First-principles data

| formula | symmetry | method | result |
|---|---|---|---|
| TaOBr<sub>2</sub>Cl | C2/m, no. 12 | r2SCAN+rVV10 | DOS effective mass m<sub>d</sub>* of the conduction band 4.8 m0; electron effective density of states (Nc) at 300 K 2.6e+20 per cm³; energy of the next conduction band above the lowest one 0.00 eV; effective mass of a hole (m*<sub>h</sub>) 2.1 m0; effective hole mass for density of states calculations 5.2 m0; 300 K effective density of valence-band states N<sub>V</sub> 3e+20 per cm³ |
| elpasolite K<sub>2</sub>NaCuF<sub>6</sub> | - | DFT (r2SCAN) | DOS effective mass m<sub>d</sub>* of the conduction band 5.5 m0; electron effective density of states (Nc) at 300 K 3.3e+20 per cm³; energy separation to the next conduction band of the same spin 0.07 eV; effective mass of a hole (m*<sub>h</sub>) 13 m0; effective hole mass for density of states calculations 14 m0; 300 K effective density of valence-band states N<sub>V</sub> 1.3e+21 per cm³ |
| BiInSe | Pnma, no. 62 | r2SCAN+rVV10 | DOS effective mass m<sub>d</sub>* of the conduction band 0.19 m0; electron effective density of states (Nc) at 300 K 2.2e+18 per cm³; energy of the next conduction band above the lowest one 0.59 eV; effective mass of a hole (m*<sub>h</sub>) 0.60 m0; effective hole mass for density of states calculations 1.6 m0; 300 K effective density of valence-band states N<sub>V</sub> 5.1e+19 per cm³ |
| hexagonal La<sub>2</sub>O<sub>2</sub>S | P-3m1, no. 164 | DFT (r2SCAN) | DOS effective mass m<sub>d</sub>* of the conduction band 1.8 m0; electron effective density of states (Nc) at 300 K 5.9e+19 per cm³; energy of the next conduction band above the lowest one 1.17 eV; effective mass of a hole (m*<sub>h</sub>) 1.8 m0; effective hole mass for density of states calculations 3.6 m0; 300 K effective density of valence-band states N<sub>V</sub> 1.7e+20 per cm³ |
| C8H12Cl4N4S2Zn | P-1 | r2SCAN+rVV10 | DOS effective mass m<sub>d</sub>* of the conduction band 2.3 m0; electron effective density of states (Nc) at 300 K 8.5e+19 per cm³; energy of the next conduction band above the lowest one 0.06 eV; effective mass of a hole (m*<sub>h</sub>) 2.8 m0; effective hole mass for density of states calculations 2.7 m0; 300 K effective density of valence-band states N<sub>V</sub> 1.1e+20 per cm³ |
| Na<sub>2</sub>MnHfS<sub>4</sub> | P2/m, no. 10 | DFT (r2SCAN) | DOS effective mass m<sub>d</sub>* of the conduction band 1.4 m0; electron effective density of states (Nc) at 300 K 4.2e+19 per cm³; energy separation to the next conduction band of the same spin 0.56 eV; effective mass of a hole (m*<sub>h</sub>) 1.6 m0; effective hole mass for density of states calculations 2.8 m0; 300 K effective density of valence-band states N<sub>V</sub> 1.2e+20 per cm³ |
| PbLa<sub>2</sub>S<sub>4</sub> | I-42d, no. 122 | DFT (r2SCAN) | DOS effective mass m<sub>d</sub>* of the conduction band 1.1 m0; electron effective density of states (Nc) at 300 K 2.8e+19 per cm³; energy of the next conduction band above the lowest one 0.37 eV; effective mass of a hole (m*<sub>h</sub>) 1.5 m0; effective hole mass for density of states calculations 4.8 m0; 300 K effective density of valence-band states N<sub>V</sub> 2.6e+20 per cm³ |
| wulfenite (PbMoO<sub>4</sub>) | I4<sub>1</sub>/a, no. 88 | DFT (r2SCAN) | DOS effective mass m<sub>d</sub>* of the conduction band 4.7 m0; electron effective density of states (Nc) at 300 K 2.5e+20 per cm³; energy of the next conduction band above the lowest one 0.44 eV; effective mass of a hole (m*<sub>h</sub>) 1.6 m0; effective hole mass for density of states calculations 4.6 m0; 300 K effective density of valence-band states N<sub>V</sub> 2.5e+20 per cm³ |
| RbSrVS<sub>4</sub> | P2<sub>1</sub>/m, no. 11 | r2SCAN+rVV10 | DOS effective mass m<sub>d</sub>* of the conduction band 2.1 m0; electron effective density of states (Nc) at 300 K 7.8e+19 per cm³; energy of the next conduction band above the lowest one 0.17 eV; effective mass of a hole (m*<sub>h</sub>) 1.3 m0; effective hole mass for density of states calculations 4.0 m0; 300 K effective density of valence-band states N<sub>V</sub> 2e+20 per cm³ |
| CsTlGeO<sub>4</sub> | P2<sub>1</sub>/m, no. 11 | DFT (r2SCAN) | DOS effective mass m<sub>d</sub>* of the conduction band 0.46 m0; electron effective density of states (Nc) at 300 K 7.9e+18 per cm³; energy of the next conduction band above the lowest one 1.86 eV; effective mass of a hole (m*<sub>h</sub>) 3.1 m0; effective hole mass for density of states calculations 6.1 m0; 300 K effective density of valence-band states N<sub>V</sub> 3.8e+20 per cm³ |
| CoP<sub>3</sub>O<sub>9</sub> | Pccn, no. 56 | r2SCAN+U | DOS effective mass m<sub>d</sub>* of the conduction band 20 m0; electron effective density of states (Nc) at 300 K 2.2e+21 per cm³; energy separation to the next conduction band of the same spin 0.00 eV; effective mass of a hole (m*<sub>h</sub>) 10 m0; effective hole mass for density of states calculations 11 m0; 300 K effective density of valence-band states N<sub>V</sub> 9.6e+20 per cm³ |
| Cs<sub>5</sub>AuPoO<sub>2</sub> | P4/mmm, no. 123 | r2SCAN+rVV10 | DOS effective mass m<sub>d</sub>* of the conduction band 1.2 m0; electron effective density of states (Nc) at 300 K 3.2e+19 per cm³; energy of the next conduction band above the lowest one 1.10 eV; effective mass of a hole (m*<sub>h</sub>) 2.3 m0; effective hole mass for density of states calculations 6.8 m0; 300 K effective density of valence-band states N<sub>V</sub> 4.4e+20 per cm³ |
| Li<sub>2</sub>CaMgCl<sub>6</sub> | R3, no. 146 | DFT (r2SCAN) | DOS effective mass m<sub>d</sub>* of the conduction band 3.5 m0; electron effective density of states (Nc) at 300 K 1.6e+20 per cm³; energy of the next conduction band above the lowest one 0.26 eV; effective mass of a hole (m*<sub>h</sub>) 3.9 m0; effective hole mass for density of states calculations 4.9 m0; 300 K effective density of valence-band states N<sub>V</sub> 2.7e+20 per cm³ |
| FrAg<sub>3</sub>S<sub>2</sub> | P-3m1, no. 164 | r2SCAN+rVV10 | DOS effective mass m<sub>d</sub>* of the conduction band 1.7 m0; electron effective density of states (Nc) at 300 K 5.8e+19 per cm³; energy of the next conduction band above the lowest one 0.32 eV; effective mass of a hole (m*<sub>h</sub>) 0.73 m0; effective hole mass for density of states calculations 1.2 m0; 300 K effective density of valence-band states N<sub>V</sub> 3.2e+19 per cm³ |
| AuK2RbO2 | Pnnm, orthorhombic | DFT (r2SCAN) | DOS effective mass m<sub>d</sub>* of the conduction band 2.3 m0; electron effective density of states (Nc) at 300 K 8.9e+19 per cm³; energy of the next conduction band above the lowest one 0.00 eV; effective mass of a hole (m*<sub>h</sub>) 14 m0; effective hole mass for density of states calculations 19 m0; 300 K effective density of valence-band states N<sub>V</sub> 2.1e+21 per cm³ |
| Y<sub>7</sub>Cu<sub>3</sub>Te<sub>12</sub> | P1, no. 1 | r2SCAN+rVV10 | DOS effective mass m<sub>d</sub>* of the conduction band 1.1 m0; electron effective density of states (Nc) at 300 K 2.7e+19 per cm³; energy of the next conduction band above the lowest one 0.29 eV; effective mass of a hole (m*<sub>h</sub>) 0.51 m0; effective hole mass for density of states calculations 0.83 m0; 300 K effective density of valence-band states N<sub>V</sub> 1.9e+19 per cm³ |
| ZnNiOS | P6<sub>3</sub>mc, no. 186 | DFT (r2SCAN) | DOS effective mass m<sub>d</sub>* of the conduction band 4.1 m0; electron effective density of states (Nc) at 300 K 2.1e+20 per cm³; energy separation to the next conduction band of the same spin 0.00 eV; effective mass of a hole (m*<sub>h</sub>) 1.8 m0; effective hole mass for density of states calculations 4.5 m0; 300 K effective density of valence-band states N<sub>V</sub> 2.4e+20 per cm³ |
| C11H18Cl3N3O3 | Pc | r2SCAN+rVV10 | DOS effective mass m<sub>d</sub>* of the conduction band 9.6 m0; electron effective density of states (Nc) at 300 K 7.5e+20 per cm³; energy of the next conduction band above the lowest one 0.00 eV; effective mass of a hole (m*<sub>h</sub>) 12 m0; effective hole mass for density of states calculations 12 m0; 300 K effective density of valence-band states N<sub>V</sub> 1e+21 per cm³ |
| Li<sub>4</sub>BiGaO<sub>6</sub> | C2, no. 5 | DFT (r2SCAN) | DOS effective mass m<sub>d</sub>* of the conduction band 0.62 m0; electron effective density of states (Nc) at 300 K 1.2e+19 per cm³; energy of the next conduction band above the lowest one 4.12 eV; effective mass of a hole (m*<sub>h</sub>) 2.7 m0; effective hole mass for density of states calculations 12 m0; 300 K effective density of valence-band states N<sub>V</sub> 1e+21 per cm³ |
| BaPdF<sub>6</sub> | R-3, no. 148 | DFT (r2SCAN) | DOS effective mass m<sub>d</sub>* of the conduction band 8.2 m0; electron effective density of states (Nc) at 300 K 5.9e+20 per cm³; energy of the next conduction band above the lowest one 0.14 eV; effective mass of a hole (m*<sub>h</sub>) 5.0 m0; effective hole mass for density of states calculations 12 m0; 300 K effective density of valence-band states N<sub>V</sub> 1.1e+21 per cm³ |
| Rb3KZn2Pb2 | Pm | DFT (r2SCAN) | DOS effective mass m<sub>d</sub>* of the conduction band 0.48 m0; electron effective density of states (Nc) at 300 K 8.3e+18 per cm³; energy of the next conduction band above the lowest one 0.06 eV; effective mass of a hole (m*<sub>h</sub>) 1.2 m0; effective hole mass for density of states calculations 1.5 m0; 300 K effective density of valence-band states N<sub>V</sub> 4.7e+19 per cm³ |
| CoBaBr4 | I4_1/amd, tetragonal | r2SCAN+U+rVV10 | DOS effective mass m<sub>d</sub>* of the conduction band 13 m0; electron effective density of states (Nc) at 300 K 1.2e+21 per cm³; energy separation to the next conduction band of the same spin 0.00 eV; effective mass of a hole (m*<sub>h</sub>) 12 m0; effective hole mass for density of states calculations 8.0 m0; 300 K effective density of valence-band states N<sub>V</sub> 5.7e+20 per cm³ |
| SrAlH<sub>4</sub>I | C2/m, no. 12 | DFT (r2SCAN) | DOS effective mass m<sub>d</sub>* of the conduction band 0.72 m0; electron effective density of states (Nc) at 300 K 1.5e+19 per cm³; energy of the next conduction band above the lowest one 0.44 eV; effective mass of a hole (m*<sub>h</sub>) 1.6 m0; effective hole mass for density of states calculations 3.5 m0; 300 K effective density of valence-band states N<sub>V</sub> 1.7e+20 per cm³ |
| (C<sub>4</sub>H<sub>6</sub>O<sub>6</sub>)(C<sub>4</sub>H<sub>4</sub>N<sub>2</sub>) | P1, no. 1 | r2SCAN+rVV10 | DOS effective mass m<sub>d</sub>* of the conduction band 6.2 m0; electron effective density of states (Nc) at 300 K 3.9e+20 per cm³; energy of the next conduction band above the lowest one 1.28 eV; effective mass of a hole (m*<sub>h</sub>) 24 m0; effective hole mass for density of states calculations 20 m0; 300 K effective density of valence-band states N<sub>V</sub> 2.2e+21 per cm³ |